{"compound": "SiO2(101) (α-cristobalite, 4.9 single silanols/nm²)", "system": "reaction O-BCl(OH)* + H2O → O-B(OH)2* + HCl (co-reactant's ligand exchange; following O-H* + BCl3 → O-BCl2* + HCl and then O-BCl2* + H2O → O-BCl(OH)* + HCl; the grafted B is bonded to one O of the surface), A_cell = 1.63 nm²", "method": "HSE06-D3(BJ)//r2SCAN+rVV10", "energy of the slab's lowest unoccupied state relative to the vacuum level after reaction and removal of any gas-phase product [eV]": -1.27}
{"compound": "H-terminated Si(100)-(2×1) with one H per dimer atom", "system": "reaction Si-H* + AlMe3 → Si-Me* + AlHMe2 (ligand's swap with surface hydrogen), A_cell = 1.18 nm²", "method": "HSE06-D3(BJ)//r2SCAN+rVV10", "remark": "its k-points omit Γ, so the gap may be too wide", "energy of the slab's lowest unoccupied state relative to the vacuum level after reaction and removal of any gas-phase product [eV]": -3.23}
{"compound": "hydroxylated α-Al2O3(0001), with 15.3 bridging OH per nm²", "system": "reaction O-H* + O-B(OH)2* → (O)2B(OH)* + H2O (condensation; following O-H* + BCl3 → O-BCl2* + HCl and then O-BCl2* + H2O → O-BCl(OH)* + HCl and then O-BCl(OH)* + H2O → O-B(OH)2* + HCl; the grafted B is bonded to one O of the surface), 1.37 nm² cell", "method": "HSE06-D3(BJ)//r2SCAN+rVV10", "energy of the slab's lowest unoccupied state relative to the vacuum level after reaction and removal of any gas-phase product [eV]": -0.82}
{"compound": "hydroxylated m-HfO2(-111) slab carrying 2.3 terminal OH and 2.3 bridging OH groups per square nanometre", "system": "reaction O-H* + O-InMe2* → (O)2InMe* + CH4 (later ligand exchange; following O-H* + InMe3 → O-InMe2* + CH4; the grafted In is bonded to one O and one OH of the surface), A_cell = 1.31 nm²", "method": "HSE06-D3(BJ)//r2SCAN+rVV10", "energy of the slab's lowest unoccupied state relative to the vacuum level after reaction and removal of any gas-phase product [eV]": -1.63}